First-principles data

| crystal | symmetry | method | remark | calculated band gap [eV] |
|---|---|---|---|---|
| orthorhombic Li₂SiO₃ | Aem2, no. 39 | DFT-PBEsol | - | 4.96 |
| monoclinic Cs₃Cu₃Nb₂Te₈ | C2/c, no. 15 | hybrid DFT (HSE06) | - | 1.71 |
| Li2Hf4Tc3 | I4/mmm | r²SCAN+rVV10 | - | 0.00 |
| LiTi2S4 | P3m1 | r²SCAN+rVV10 | - | 0.00 |
| cubic CsSrCl₃ | Pm3̄m, no. 221 | hybrid DFT (HSE06) | - | 6.34 |
| tetragonal TlCl₂ | I4₁/a, no. 88 | hybrid DFT (HSE06) | - | 2.97 |
| tetragonal SnClF₃ | I4mm, no. 107 | hybrid DFT (HSE06) | - | 4.17 |
| SrZn2O3 | Immm | hybrid DFT (HSE06) | - | 2.99 |
| orthorhombic ErRhGa | Pnma, no. 62 | DFT (r2SCAN) | 4f levels left out | 0.00 |
| hexagonal Y₃Sc₄Ni₂ | P6̄2m, no. 189 | DFT (r2SCAN) | - | 0.00 |
| tetragonal ordered CsI₀.₅Cl₀.₅ | I4/mmm, no. 139 | hybrid DFT (HSE06) | - | 5.63 |
| monoclinic HfSeS | P2/m, no. 10 | hybrid DFT (HSE06) | - | 1.48 |